Calculated properties

| Compound | Space group | Case | Theory | Remark | Result | measured |
|---|---|---|---|---|---|---|
| rhombohedral In2Sc2Y3N7 | #160 | neutral H at an interstitial site, cell size N_atoms = 42 | r²SCAN | - | largest shift of a host atom 0.183 Å | - |
| Ba2Mn3As2O2 | I4/mmm | (100) surface, 3.9 Å film | HSE03 | not the ground state | net moment 1.53 μB/atom | - |
| monoclinic Zn2PtTi5 | #12 | Ga substitutional on Zn, substitution level 1/8 | HSE | - | substitution energy -0.82 eV | - |
| monoclinic PdYGe2 | #11 | (010)-oriented surface, 8.5 Å slab | optPBE-vdW | doubtful: it includes the strain energy of another functional's geometry | surface energy 0.89 J/m2 | - |
| orthorhombic PtY2 | #62 | Zn substitutional on Pt, substitution level 1/8 | HSE | - | substitution energy 2.46 eV | - |
| orthorhombic AlPdY | #62 | - | AM05 | - | density of states within about 0.4 eV of the Fermi level 0.531 states/eV per atom | - |
| hexagonal WC | P-6m2 | - | r²SCAN | - | lattice constant a 2.912 Å; lattice constant c 2.836 Å | a = 2.906, c = 2.838 Å (hexagonal, X-ray diffraction) |
| molybdenum trioxide-II | #11 | - | HSE | - | computed band gap 3.23 eV | MoO3 (Pnma): band gap = 2.9 eV (crystalline) |
| trigonal niobium diboride | #164 | W substitutional on Nb, substitution level 1/18 | LDA | doubtful: it includes the strain energy of another functional's geometry | substitution energy 1.82 eV | - |
| Zn4SiGe3O12 | P-1 | - | MACE-MPA-0 (machine-learned potential) | - | energy of formation -1.74 eV/atom | - |
| monoclinic FeCaO2Cl | #12 | (100)-oriented surface, 14.1 Å slab | HSE | not the ground state | net moment 0.87 μB/atom | - |
| BaPt4Al6 | P-6m2 | neutral Al interstitial, 33-atom cell | HSE | - | density of states within about 0.4 eV of the Fermi level 0.272 states/eV per atom | - |